Computed values

polar orthorhombic (Pca21) ZrO2 with Sc on 12.5% of the cation sites and Mo on 6.25% of the cation sites (zero stress, single Zr26Sc4Mo2O64 SQS cell, homogeneous polarization switching with polar and spacer layers interchanged) was studied in r²SCAN+rVV10 (remark: not checked against measurements), where its total energy change on polarization reversal with the dopant configuration frozen equals -0.8 meV per formula unit and its spontaneous polarisation along c, taken as half the switched charge equals 48.1 μC/cm². Within RPBE, N migration along the Ti-terminated Ir(111)/TiN(111) coincidence interface (16:13 lattice match, 13.9° rotation, strains of 0.8% and 0.8% in TiN) (remark: the same calculation in r2SCAN missed its lab check; an idealized interface) is found to have a ΔE_seg (reference: most stable solute site in bulk Ir, negative = segregation favored) of -2.42 eV. Within r2SCAN meta-GGA, a Ga atom (bonded to 5 O; 3.58 Å from the defect) at an O vacancy holding one H (charge +1; as H on metal; the missing O was bonded to 3 Ga; nearest metals Ga at 1.9 Å, Ga at 2.0 Å, Ga at 2.4 Å, Ga at 2.8 Å and Ga at 3.6 Å) in amorphous Ga2O3 (remark: not checked against measurements; a learned potential made the glass; without the cell's charged background, about 0.2 eV higher per unit of positive charge; with the core hole its sign may differ) is found to have a Ga 1s binding energy shift without final-state effects, relative to the Ga average in the defect-free film of -0.09 eV and an initial-state Ga 1s core-level binding energy shift relative to the same atom in the defect-free structure of 0.11 eV. Within harmonic transition-state theory on r²SCAN+rVV10//rev-vdW-DF2, Rh(100): SiH3OC(CH3)(CHC(CH3)(O))* -> SiH2OC(CH3)(CHC(CH3)(O))* + H* (remark: the same calculation in rev-vdW-DF2 missed its lab check on barriers; it probably has a faster way to split; no saddle, as the path falls straight to the products; a reactant or product has no intact minimum; further bonds break past the saddle) is found to have a base-10 logarithm of the per-site reverse rate constant in s⁻¹ at 300 °C and unit coverages of -12.6. SrF2 (Fm-3m) (fluorite structure, uniaxial tension along [110], all other stress components relaxed) was studied in r2SCAN meta-GGA (remark: past the first instability in r2SCAN), where its min. Sr-F distance at max. stress (neighbors defined at zero strain) equals 2.42 Å, its longest Sr-F distance at maximum stress among pairs that are neighbours in the undeformed lattice equals 2.90 Å, its shortest F–F bond length at peak stress among bonds present in the unstrained crystal equals 2.74 Å and its maximum F-F distance at maximum stress among pairs that are neighbors at zero strain equals 3.20 Å. Within r²SCAN on HSE06 geometries, chlorine on the carbon site paired with scandium on the silicon site in 4H-SiC (4H polytype, charge +1, spin 1/2, on the quasi-cubic site of C and the quasi-cubic site of Si, about Cs symmetry, nucleus: Sc with 4 C at 2.06 to 2.36 Å and 1 Cl at 2.49 Å, part of the defect, 4.11 Å from the atom with the most spin) (remark: not checked against measurements) is found to have a nuclear quadrupole coupling constant of ⁴⁵Sc of -42.4 MHz. Within r²SCAN+rVV10, the band of the antisymmetric Mo-Cl stretch of Cl bonded to Mo (mixed with the motion of the slab's own bonds; 2 modes per cell) at the reacting site after the step Si-H* + MoOCl4 → Si-MoOCl3* + HCl on (2×1)-reconstructed Si(100) surface with each dimer atom capped by a single H (slab model with a cell area of 1.2 nm²) (remark: not checked against measurements; the product may have lower forms; less sure, as it couples to atoms that were held) is found to have a per-cell infrared absorption intensity for light polarized normal to the surface of 2.9 km/mol. The reaction Si-O + H2S → Si-SH + H-O of one molecule with one Si-O bond in non-crystalline La2Si2O7 (at one 1.58 Å bond selected for low product energy, attacked Si coordinated by 4 O, leaving O by 1 Si and 2 La, its other bonds at 103° and 147° to the breaking bond) was studied in PBE0-D3(BJ) on r²SCAN+rVV10 geometries (remark: a learned potential made the glass), where its computed gamma-point energy gap of the simulation cell before exposure to the molecule equals 6.59 eV. Within harmonic transition-state theory on r²SCAN+rVV10//rev-vdW-DF2, the reaction N2O* → NO* + N* on Mo(110) precovered with 2.3 acac per nm² (1.75 nm² cell, acac: acetylacetonate) (remark: the same calculation in rev-vdW-DF2 missed its lab check on clean surfaces' barriers; the layer rearranges into a higher form than its reference, and a lower one may exist; an adsorbed state may be short-lived; it may split as it lands; the layer has a lower arrangement that the search missed; the barrier may be too high, as the path starts above the reactants' lowest state) is found to have a log10(k_f/s⁻¹) at 200 °C of 4.2, a log10(k_f/s⁻¹) at 300 °C of 5.7 and a log10(k_f/s⁻¹) at 400 °C of 6.8. Within RPBE//rev-vdW-DF2, the reaction Sc(Me-amd)3(g) + 3 Al(C2H5)3(g) → Al3Sc(s) + 3 CH3CHNCH3(g) + 9 C2H4(g) + 3 HCN(g) + 6 H2(g) (Me-amd: N,N'-dimethylacetamidinate) (remark: this method missed its lab check, putting depositions too far uphill) is found to have a thermodynamic driving force as ΔG of reaction at 200 °C, each gas at 1 bar of 0.31 eV. Silver in an interstitial position in tetragonal BaTiO3 (P4mm) was studied in DD-RSH-CAM (remark: the perfect host is probably unstable at 0 K; a lower state may be missing; less sure for a partly filled d or f shell; this method missed its lab check), where its (2+/3+) thermodynamic transition level above the valence band edge equals 1.69 eV, its (2+/3+) thermodynamic transition level below the conduction band edge equals 2.62 eV, its (+/2+) thermodynamic transition level above the valence band edge equals 2.34 eV and its (+/2+) thermodynamic transition level below the conduction band edge equals 1.97 eV. Hafnium on the indium site paired with fluorine in an interstitial position in bixbyite In2O3 (charge 0, on the In site with 6 O at 2.13 to 2.23 Å, atom: Hf with 6 O at 2.06 to 2.19 Å and 1 F at 2.10 Å, part of the defect) was studied in HSE06 ΔSCF on r²SCAN geometries (remark: such values missed their lab check, which had only other elements; the frozen core may make Hf's shifts 10 to 20% too large), where its Hf 4f BE shift referenced to the hafnium-on-indium defect with charge +1 equals -0.36 eV. a single C atom inserted into amorphous TiSi (single cell, most stable site, Ti neighbors at 2.06, 2.10, 2.13, 2.19, 2.19, 2.21 Å, ZPE not included) was studied in PBEsol on rescaled r²SCAN geometries (remark: not checked against measurements; a site's energy may be too low, if the glass itself settled; a most stable site has a host atom moved to another place, and a lower one may have been missed; a learned potential made the glass), where its dissolution energy at the most stable site, per atom, with diamond as reference equals -0.70 eV. polar orthorhombic (Pca21) HfO2 with K on 6.25% of the cation sites and compensating vacancies on 4.69% of the O sites (stress-free, one quasi-random Hf30K2O61 cell, single domain, axis 1 the long one and 3 along the polarization as counted from fluorite) was studied in DFT (PBEsol) (remark: not checked against measurements; the polar phase is strongly distorted), where its d33 equals -2.4 pm/V, its d31 equals -1.7 pm/V, its d32 equals -2.5 pm/V, its d15 equals -1.2 pm/V, its d24 equals 7.2 pm/V and its effective d33,f of a film clamped by its substrate, along c equals -3.71 pm/V. Within ωB97X-D3(BJ), the gas-phase reaction TiF4 + CH3SH → Ti(CH3S)F3 + HF is found to have an entropy of reaction at 298 K and 1 bar of 3.8 J/(mol K) and a ZPE contribution to the enthalpy of reaction of -0.9 kJ mol⁻¹. Scandium on the magnesium site paired with scandium on the magnesium site in MgO (Fm-3m) (lowest formation energy configuration for each q) was studied in HSE06 hybrid DFT (remark: the supercell may bias an open shell's anisotropy; not checked against measurements), where its defect level E(+1/0) − E_v, hydrostatic strain with ΔV/V₀ = -1.5% equals 6.075 eV, its defect level E(+1/0) − E_v, hydrostatic strain with ΔV/V₀ = +1.5% equals 6.034 eV, its (+1/0) transition level above the valence band maximum under -2% biaxial (001) in-plane strain, for the lowest-energy orientation equals 6.041 eV, its (+1/0) transition level above the valence band maximum under +2% biaxial (001) in-plane strain, for the lowest-energy orientation equals 6.007 eV, its (+1/0) charge transition level above the VBM at -1% strain under uniaxial stress along [110], most favorable defect orientation equals 6.006 eV and its (+1/0) charge transition level above the VBM at +1% strain under uniaxial stress along [110], most favorable defect orientation equals 5.994 eV.